First-principles data

With DFT-r2SCAN, we obtain for alpha-AlNaH4 an enthalpy of formation of -0.21 eV/atom. Measurements on it find a formation enthalpy of -115.5 kJ/mol (298 K).
Calculations on C6N4 (space group P21/c) with r2SCAN+D4 yield a lattice energy (E_latt) of 86.6 kJ/mol.
Calculations on ilmenite-type VCuO3 (space group R-3) with r2SCAN+U yield a V/N of 10.1 Å³/atom.
Calculations on Ni2Ti4C (space group Fd-3m) with DFT-r2SCAN yield an enthalpy of formation of -0.56 eV/atom.
Calculations on CoTeO4 (space group P21/c) with a learned potential, at 300 K with vibrations, on a structure that the potential relaxed and DFT didn't yield a finite-temperature volume V at 300 K (MLIP, vibrations included) of 11.08 Å³/atom.
With DFT-r2SCAN, we obtain for the (100) NaClF4 surface (space group I4/mcm) a surface formation energy of 0.17 J/m^2.
With DFT-r2SCAN, we obtain for the (101) InNi2Sc6 surface (space group Immm) (no spin) a surface formation energy of 1.45 J/m^2.
Calculations on MnP-type PtGe (space group Pnma) with DFT-r2SCAN yield a net magnetization of 0.00 Bohr magnetons per atom.